First-principles data

vdW-DF2 predicts that a 2D form of AsS2 has an ionization energy of 5.86 eV.

HLE16 predicts that a (100) slab of Hf2N2Se (Immm) (t_film = 7.1 Å) has an ionization energy of 5.08 eV.

HISS+SOC gives a (110) slab of Cs3IrH6 (Fm-3m) (t_film = 9.5 Å) an ionization energy of 3.98 eV.

HLE16 gives a (100) slab of ScTaCo2Bi2 (Pmn2_1) (t_film = 6.4 Å) an ionization energy of 4.39 eV.

r2SCAN+D3(BJ)-ATM predicts that a (10-10) slab of BaRuV2O8 (P-3m1) (t_film = 4.8 Å) has an ionization energy of 5.11 eV.

r2SCAN predicts that a (100) slab of ordered InAs0.2Sb0.8 (I-4) (t_film = 15.2 Å) has an ionization energy of 4.50 eV.

HSE06 gives a (11-20) slab of KLiPdCl6 (P312) (t_film = 6.3 Å) an ionization energy of 7.60 eV.

r2SCAN predicts that a (001) slab of YAl3O6 (C2/c) (t_film = 10.2 Å) has an ionization energy of 6.43 eV.

rev-vdW-DF2 predicts that a 2D form of TiMoS4 (Cm) (thickness of 2 layers) has an ionization energy of 6.37 eV.

LDA+U+SOC predicts that a sheet of UO2Br (Cmcm) (2 layers) (remark: doubtful) has an ionization energy of 7.45 eV.

r2SCAN gives a (010) slab of Ba2CoB2O6 (C2/m) (t_film = 7.9 Å) (remark: not the ground state) an ionization energy of 4.23 eV.

PBEsol gives a (010) slab of In2Ga3As3Sb2 (Cm) (t_film = 8.5 Å) an ionization energy of 4.75 eV.

PBEsol gives a (11-20)-oriented film of Rb4BeP2 (with a thickness of about 9 Å, orientation given in the ordered crystal's own axes) an ionization energy of 2.55 eV.

N12-SX gives the (10-10) surface of LaAuS2 (R-3m) (7.7 Å film) an ionization energy of 4.45 eV.

WC gives the (110) surface of RbAlO2 (I-42d) (11.9 Å film) an ionization energy of 4.42 eV.

TASK predicts that a (0001) slab of MgNiO3 (R-3) (t_film = 4.5 Å) has an ionization energy of 4.02 eV.